First-principles data

| Compound | Space group | Case | Method | Remark | Result |
|---|---|---|---|---|---|
| gaseous SnF(OH) | - | name: fluoro(hydroxo)tin | ωB97M-V//ωB97X-D3(BJ) | - | lowest-energy spin multiplicity 1 |
| Rh(CH2CHCH)(CO)2* on Rh(211) | - | - | rev-vdW-DF2 | - | q_Bader(ads) -0.38 e; work function shift on adsorption at 1 adsorbate per 1.07 nm² 0.08 eV; highest harmonic wavenumber of the adsorbate 3130 1/cm |
| a single Cu adatom at an A step (with a square microfacet) of Cu(111) | - | - | r2SCAN+rVV10 | - | first-neighbor distance to Cu at the foot of the step 2.37 Å; atoms-in-molecules (Bader) charge at the step foot 0.01 e; absolute value of the Hirshfeld magnetic moment at the step's foot 0.00 μ_B |
| solid Zr(C5H4SiMe3)(C7H7) (C5H4SiMe3 has SMILES C[Si](C)(C)c1cc[cH-]c1, C7H7 has SMILES C1=CC=C[CH-]C=C1) | - | molecular crystal, space group P21/c, 4 formula units per primitive cell | PBE0-D4//rev-vdW-DF2 | the same calculation in rev-vdW-DF2 missed its lab check on differences between like compounds | sublimation energy excluding zero-point and thermal contributions 101.8 kJ mol⁻¹; heat of sublimation at 298 K 96.2 kJ mol⁻¹; dispersion component (D4) of the static energy of sublimation 110.1 kJ mol⁻¹ |
| bare Ru(0001) | - | N atom (bonded to H and 2 Si) of intact adsorbed SiMe3(NHSiMe3), coverage 0.99 per nm² | RPBE ΔSCF on r2SCAN+rVV10 geometries | not checked against measurements; at best metastable, as a reacted form is lower | core-level N 1s binding-energy shift (relative to N bonded to H and 2 Si in gaseous SiMe3(NHSiMe3), after adding the adsorbate-free surface's work function) -0.75 eV |
| rhombohedral lithium tantalate | #161 | LiNbO3-type structure, in uniaxial strain normal to (11-20), lateral lattice held | RPBE | - | true stress σ at a tensile strain of 9% 7.47 GPa; true stress σ at a tensile strain of 10.7% 7.49 GPa; true stress σ at a tensile strain of 12% 7.45 GPa; true stress σ at a tensile strain of 13.5% 7.34 GPa; true stress σ at a tensile strain of 15% 7.09 GPa |
| cubic Al3Lu | #221 | C at an interstitial site | RPBE + defect scattering theory | not checked against measurements | dρ_0/dc (c → 0) 11.5 μΩ cm per at.% |
| reactant complex of the gas-phase oxidative addition Rh(EtCp) + HCl → RhH(EtCp)Cl | - | triplet | PBE0-D3(BJ)//ωB97X-D3(BJ) | not checked against measurements | 298 K enthalpy referenced to the isolated reactants -53.5 kJ mol⁻¹ |
| Sc3MgRu2 | P4/mmm | - | r2SCAN+SOC | not checked against measurements | a-axis Drude plasma energy squared 20.6 eV²; squared Drude plasma frequency (ħω_p)² along c 24.6 eV² |
| the fourth transition state in the aqueous cleavage of the Ge-O bond of Ge(OH)2F-OGe(OH)3 (a cluster model of GeO2) by HF | - | 3 further explicit waters, etchant at 1 mol/L, associative path; at this point: H transfer | B3LYP-D4/C-PCM | - | Ge–O_LG distance (LG: leaving group) 1.833 Å; magnitude of the imaginary frequency ν‡ 536 1/cm |
| diamond-cubic germanium | #227 | Ga on a lattice site, charge -1, no free-carrier scattering, 1e20 defects/cm³ | HSE06 (partly with r2SCAN force constants) + T-matrix and Boltzmann transport | the same calculation in r2SCAN missed its lab check on dopants that give free carriers | κL at 200 K 95.2 W/(m·K); κL at 400 K 46.0 W/(m·K); κL at 600 K 29.8 W/(m·K) |
| wurtzite GaN | P63mc | Fe on Ga's site next to interstitial H, charge 0, spin 2, about Cs symmetry | PBEsol on HSE06 geometries | - | net unpaired spin on all iron atoms combined 3.33 electrons; net unpaired spin on all gallium atoms combined 0.11 electrons; net unpaired spin on all hydrogen atoms combined 0.02 electrons; net unpaired spin on all nitrogen atoms combined 0.54 electrons |
| gaseous RhHCl4 | - | - | ωB97M-V//ωB97X-D3(BJ) | a species has a lower, rearranged form | 2S+1 (ground state) 3 |
| Hf2PdSb3 | P-4m2 | r2SCAN structure | HSE06 + Boltzmann transport with a constant mean free path | the same calculation in r2SCAN missed its lab check; so anisotropic that a polycrystal's value can lie far from the mean | Hall carrier density at 295 K from the absolute value of the average Hall coefficient 1.08 ×10²² cm⁻³; Hall mobility at 295 K divided by the mean free path in nm 2.80 cm2/V·s |
| Pt(MeCp)(CH3) adsorbed on Pt(111) | - | - | rev-vdW-DF2 | - | nearest-neighbor distance from adsorbate Pt to surface Pt 2.52 Å; shortest C-Pt distance (adsorbate C, surface Pt) 2.10 Å; d(Pt–C) in the adsorbate 2.04 Å; maximum C-C bond length within the adsorbate 1.51 Å |
| hydrogenated amorphous silicon carbonitride (a-SiCN:H, 39 at.% H, Si36N22C28H54 cell) | - | reaction Si-CH3 + H2 → Si-H + CH4 of one molecule with one Si-CH3 bond, at one 1.85 Å bond picked for a low product, with the attacked Si bonded to 2 N and 2 C, and the leaving C to 3 H and 1 Si at angles of 108°, 110° and 114° to the bond | r2SCAN+rVV10 | barely checked against measurements; the glass is a bond-switching model; other bonds change too; probably about 0.2 eV too low, to judge by coupled cluster on molecules | reaction barrier measured from the free molecule and the empty glass 2.78 eV; ETS − E(lowest state of the molecule beside the bond) 2.83 eV |